DD-r2SCAN gives N substituting for O adjacent to the O vacancy in alpha-Al2O3 (space group R-3c) (N↑ − N↓ equivalent to 1 μB at q = 0 and 0 μB at q = -1) (remark: such values missed their lab check) a PL FWHM (0 K, electron capture, initial charge 0) of 0.75 eV and an emission FWHM at 0 K for hole capture in charge state -1 of 0.78 eV.
HSE06 gives Ti substituting for Hf adjacent to a N interstitial defect in monoclinic HfO2 (spin magnetic moments of 0 and 1 μB in charge states -1 and -2, respectively, metastable in charge state -1) (remark: one charge is never the lowest (negative U); such values missed their lab check) a PL FWHM (0 K, electron capture, initial charge -1) of 0.56 eV.
HISS gives Ta substituting for Al in wurtzite AlN (space group P6_3mc) (N↑ − N↓ equivalent to 1 μB at q = +1 and 2 μB at q = 0) (remark: such values missed their lab check) a PL FWHM (0 K, electron capture, initial charge +1) of 0.50 eV.
HISS gives the Ga vacancy adjacent to a H interstitial defect in beta-Ga2O3 (space group C2/m) (4-coordinate Ga site, mean Ga–O bond length 1.84 Å, spin-only moments 1 μB (charge -1) and 0 μB (charge -2), charge -2 in a higher-lying local minimum) (remark: the host also self-traps holes; such values missed their lab check) an emission FWHM at 0 K for hole capture in charge state -2 of 0.60 eV.